First-principles data

According to r²SCAN+rVV10, Hg2TeO3 [Pma2] has a magnetic moment per atom of 0.00 Bohr magnetons per atom.